First-principles data

Task: estimate the r²SCAN result for intermetallic Cr4In in No. 87.
Answer: V/N 13.0 Å³ per atom

Task: estimate the LDA result for Bi2Te5 (bismuth telluride) in No. 12 (remark: without LO-TO splitting).
Answer: highest-frequency Γ mode without LO–TO splitting 137 1/cm

Q: What does r²SCAN give for K2CdFCl3 in No. 71 (remark: doubtful)?
A: The reciprocal of the direction-averaged inverse hole effective mass is 1.018 m₀.

Q: What does HISS give for Th2SiGeSe2 in No. 71?
A: The computed E_gap is 0.00 eV.

Q: What does GGA-PBEsol give for Ta2Nb2As5P3 in P1?
A: The V/N is 16.9 Å³ per atom.

Task: estimate the GGA-PBEsol result for intermetallic Ir2RhPt in No. 119 (remark: without LO-TO splitting).
Answer: highest-frequency Γ mode without LO–TO splitting 219 1/cm

Task: estimate the LDA result for InAl3P4 (indium aluminum phosphide) in No. 121.
Answer: computed E_gap 1.62 eV

Q: What does r²SCAN give for intermetallic TiNbZn4 in No. 216?
A: The V/N is 14.7 Å³ per atom.

Q: What does r2SCAN+rVV10 give for SrCaTi2O6 (strontium calcium titanium oxide) in No. 26?
A: The E_form is -3.51 eV/atom.

Task: estimate the LDA result for intermetallic VFeCoAl in No. 216.
Answer: near-Fermi-level density of states (DOS, window half-width ≈ 0.2 eV) 1.114 states/eV per atom, ⟨vF⟩ 1.581 10⁵ m/s, spin polarization around the Fermi energy 34.55 % and max. atomic spin moment ms 0.359 μ_B

Task: estimate the LDA result for CsNaCl2 in P4/nmm (remark: doubtful).
Answer: reciprocal of the direction-averaged inverse hole effective mass 1.532 m₀

Task: estimate the rVV10 result for Ge3In2S6 in No. 160 (remark: without LO-TO splitting).
Answer: highest-frequency Γ mode without LO–TO splitting 303 1/cm

Q: What does rMS-RPBEl give for C49-TiSi2 (uniaxial [001] strain of +4.5%)?
A: The near-Fermi-level density of states (DOS, window half-width ≈ 0.2 eV) is 0.271 states/eV per atom, the strain energy is 22.93 meV per atom and the uniaxial stress σ (positive in tension) is 11.19 GPa.

Task: estimate the DSH result for KTl2Br3 in Immm.
Answer: computed E_gap 4.60 eV

Q: What does HSE give for VNb5N3 in Cm?
A: The V/N is 12.7 Å³ per atom.

Task: estimate the rVV10 result for Bi3SbS4Te2 in No. 6.
Answer: E_form -0.31 eV/atom